MgHg4S5 [P3m1]
functional: r2SCAN+rVV10 shifted to the HSE06 gap
refractive index at long wavelengths: 2.76
electronic permittivity: 7.59
refractive index at 589 nm: 2.67
birefringence at long wavelengths: 0.103
birefringence at 589 nm: 0.058
onset of direct absorption at 1 per μm: 0.75 eV

BaRuF<sub>6</sub> [P-1, No. 2]
functional: r2SCAN shifted to the HSE06 gap
refractive index at long wavelengths: 1.66
electronic permittivity: 2.76
refractive index at 589 nm: 1.69
birefringence at long wavelengths: 0.050
birefringence at 589 nm: 0.050
onset of direct absorption at 1 per μm: 2.58 eV